DFT results

According to DFT-r2SCAN, HgCd6Se7 (No. 160) has a cell volume per atom of 29.0 Å^3/atom.

According to DFT-HSE06, ordered Cd0.75Hg0.25S (No. 38) ((010) in-plane biaxial strain of -0.75%) has a cell volume per atom of 26.8 Å^3/atom.

According to DFT-PBEsol, ordered Ta0.2Nb0.8Ru (No. 10) (uniaxially strained by +2.4% along [001]) has a cell volume per atom of 15.6 Å^3/atom.

According to DFT-PBEsol, lithium hexachloroniobate (LiNbCl6) (No. 148) has a cell volume per atom of 23.2 Å^3/atom.